Computed values

At the r2SCAN with semicore states level, an O atom (bonded to 1 In and 2 Ga at 1.92 to 2.14 Å) in a-InGaZnO4 (cooling rate 270 K/ps) (melt-quench model no. 2, without defects) (remark: such values missed their lab check; a learned potential made the glass; the sign means little, as η is near 1) shows a nuclear quadrupole coupling constant C_Q of ¹⁷O of -3.40 MHz.
According to r2SCAN meta-GGA, an O atom (bonded to 1 In and 3 Zn; 3.28 Å from the defect) at an O vacancy holding one H (charge -1; as H on metal; the missing O was bonded to 4 Zn; nearest metals Zn at 1.8 Å, Zn at 1.9 Å, Zn at 2.2 Å, Zn at 2.8 Å and Zn at 3.4 Å) in amorphous InZnO_x (In/Zn = 1/5) (remark: such values missed their lab check; a learned potential made the glass; it may ionize in a larger cell; metals trap two of the electrons, and in HSE06 such forms are almost never as stable as charge +1) has a nuclear quadrupole coupling constant C_Q of ¹⁷O of 5.64 MHz and an EFG asymmetry parameter η of 0.34.